CoSr3ON2 [P4/mmm]
functional: DFT-r2SCAN
mean Co spin magnetic moment including the spin polarization it induces: 3 Bohr magnetons

ZnVTi2C [P4/mmm]
functional: DFT-r2SCAN
remark: With all its spins parallel, the crystal lies 5.6 meV per spin above this order in r2SCAN, which is far more than in the model. So its spins don't follow the model, and none of these values can be relied on
mean V spin magnetic moment including the spin polarization it induces: 1.43 Bohr magnetons

CoZnGeO4 [Cmcm]
functional: r2SCAN+U
mean Co spin magnetic moment including the spin polarization it induces: 3 Bohr magnetons

Ga4Ni2CoSc [R-3m]
functional: DFT-r2SCAN
mean Co spin magnetic moment including the spin polarization it induces: 1.35 Bohr magnetons

K3NaOs2O8 [P-3m1]
functional: DFT-r2SCAN
mean Os spin magnetic moment including the spin polarization it induces: 2 Bohr magnetons

thortveitite-type Cr2P2O7
functional: r2SCAN+U
mean Cr spin magnetic moment including the spin polarization it induces: 4 Bohr magnetons

MnBaCl6 [C2/c]
functional: r2SCAN+U+rVV10
mean Mn spin magnetic moment including the spin polarization it induces: 3 Bohr magnetons

Ru2CoNb [P4/mmm]
functional: DFT-r2SCAN
mean Co spin magnetic moment including the spin polarization it induces: 1.22 Bohr magnetons

MnHg2RbCl8 [P-1]
functional: r2SCAN+U+rVV10
mean Mn spin magnetic moment including the spin polarization it induces: 4 Bohr magnetons

ScCoF5 [C2/c]
functional: r2SCAN+U
mean Co spin magnetic moment including the spin polarization it induces: 3 Bohr magnetons

Ti2CoIr2PdAl2 [P-4m2]
functional: DFT-r2SCAN
mean Co spin magnetic moment including the spin polarization it induces: 1.57 Bohr magnetons

Ru2Sm2O7 pyrochlore
functional: DFT-r2SCAN
mean Ru spin magnetic moment including the spin polarization it induces: 1.85 Bohr magnetons

B2 MgSc
functional: DFT-r2SCAN
mean Sc spin magnetic moment including the spin polarization it induces: 0.33 Bohr magnetons

ordered Cs0.5Rb0.5CoCl3 [C2/c]
functional: r2SCAN+U+rVV10
mean Co spin magnetic moment including the spin polarization it induces: 3 Bohr magnetons

MnCdO3 [R-3]
functional: r2SCAN+U
mean Mn spin magnetic moment including the spin polarization it induces: 3 Bohr magnetons

PtNi4Ti [F-43m]
functional: DFT-r2SCAN
mean Ni spin magnetic moment including the spin polarization it induces: 0.31 Bohr magnetons

NiPSe3 [C2/m]
functional: DFT-r2SCAN
mean Ni spin magnetic moment including the spin polarization it induces: 1.84 Bohr magnetons

MnRb2Se2 [Ibam]
functional: DFT-r2SCAN
mean Mn spin magnetic moment including the spin polarization it induces: 4.87 Bohr magnetons

Al2MnSe3S [P1]
functional: DFT-r2SCAN
mean Mn spin magnetic moment including the spin polarization it induces: 5 Bohr magnetons

ReCs2Br2Cl4 [I4/mmm]
functional: r2SCAN+rVV10
mean Re spin magnetic moment including the spin polarization it induces: 3 Bohr magnetons

Cu4Pd3Ni [Immm]
functional: DFT-r2SCAN
mean Ni spin magnetic moment including the spin polarization it induces: 0.83 Bohr magnetons

Tl2VHCl6 [P21/c]
functional: r2SCAN+U+rVV10
mean V spin magnetic moment including the spin polarization it induces: 2 Bohr magnetons

CrFeMnO4 [P4_122]
functional: DFT-r2SCAN
mean Mn spin magnetic moment including the spin polarization it induces: 4.75 Bohr magnetons
mean Fe spin magnetic moment including the spin polarization it induces: 4.72 Bohr magnetons
mean Cr spin magnetic moment including the spin polarization it induces: 2.98 Bohr magnetons

AlV3Hf2 [R-3m]
functional: DFT-r2SCAN
mean V spin magnetic moment including the spin polarization it induces: 1.5 Bohr magnetons